Simulation summary

Q: What does PBE give for MnAu (space group P4/mmm)?
A: The ρ is 12.73 g/cc, the E_coh is 3.52 eV atom⁻¹ and the electronic density of states at the Fermi level N(EF) is 0.48 per eV per atom.

Task: estimate the PBE result for Ta3N4 (space group I-43d).
Answer: ρ 14.25 g/cc, energy above the lowest-energy combination of other phases 448 meV/atom, E_coh 7.16 eV atom⁻¹ and electronic density of states at the Fermi level N(EF) 0.81 per eV per atom

Q: What does r²SCAN+rVV10 give for W2TeCl5 (space group C2/m)?
A: The ρ is 5.46 g/cc, the energy above the lowest-energy combination of other phases is 70 meV/atom and the E_coh is 4.06 eV atom⁻¹.

Q: What does r²SCAN+U give for Co2TeO6 (space group P42/mnm)?
A: The ρ is 6.57 g/cc and the energy above the lowest-energy combination of other phases is 1 meV/atom.

Q: What does r2SCAN give for Nb2Ru3SnGe (space group R3m)?
A: The ρ is 9.66 g/cc, the energy above the lowest-energy combination of other phases is 26 meV/atom and the E_coh is 5.95 eV atom⁻¹.

Q: What does r²SCAN+U give for Mn2CrCl6 (space group Pnnm)?
A: The ρ is 3.04 g/cc and the energy above the lowest-energy combination of other phases is 27 meV/atom.

Task: estimate the r²SCAN+rVV10 result for ReCl4 (space group Cmce).
Answer: ρ 4.77 g/cc, energy above the lowest-energy combination of other phases 67 meV/atom and E_coh 3.48 eV atom⁻¹

Q: What does r²SCAN+U give for FeMoTeO6 (space group P21212)?
A: The ρ is 5.16 g/cc.